First-principles data

Calculations on Sc on Al's site in InAl3P4 (space group P-43m) (an ordered alloy) with DFT (r2SCAN) yield a distance from the Sc atom to its nearest neighbour, P (charge 0) of 2.54 Å and a displacement of the Sc atom from the lattice site (charge 0) of 0.01 Å.